First-principles data

| Compound | Space group | Method | Result |
|---|---|---|---|
| Fe(SeO₄)Cl | P4/nmm | r2SCAN+U shifted to the HSE06 gap | refractive index at long wavelengths 1.99; electronic permittivity 3.95; refractive index at 589 nm 2.08; birefringence at long wavelengths 0.200; birefringence at 589 nm 0.252; Abbe number 13 |
| K₃OCl | Pnma | r2SCAN+rVV10 | elastic constant (C44) 9.8 GPa; elastic constant (C55) 13.0 GPa; elastic constant (C66) 11.2 GPa |
| Mg₂Pt₄In₃ | Cmce | r2SCAN meta-GGA | electrons per atom (filled shells, Pt 5d) 9.2; band centre from the Fermi level (filled shells, Pt 5d) -3.33 eV; electrons per atom (filled shells, In 5s) 1.2; band centre from the Fermi level (filled shells, In 5s) -6.42 eV; electrons per atom (filled shells, In 5p) 2.3; band centre from the Fermi level (filled shells, In 5p) -3.78 eV |
| LiMo₆Cl₁₃ | P-1 | r2SCAN+U shifted to the HSE06 gap | refractive index at 589 nm (at 46° from a) 2.38; refractive index at 589 nm (at 35° from b) 2.40; refractive index at 589 nm (at 42° from c) 2.41 |
| Na₃SnSiO₄(BO₃) | P2₁/m | r2SCAN meta-GGA | theoretical least direct gap 3.81 eV; theoretical band gap with spin-orbit coupling 3.81 eV |
| Y₃NiIn₃Ge₂ | P-62m | r2SCAN meta-GGA | nearest neighbours (Ni–In) 2.73 Å; nearest neighbours (In–Ge) 2.84 Å; nearest neighbours (Y–Ni) 2.93 Å |
| CsTl₃Cl₄ | Cmmm | r2SCAN + SOC | valence spin splitting 0.00 meV; valence spin splitting coefficient α 0.00 eV Å; conduction spin splitting 0.00 meV; conduction spin splitting coefficient α 0.00 eV Å |
| Ba2Mn3As2O2 | I4/mmm | r2SCAN meta-GGA | states at the Fermi level 0.21 per eV per atom |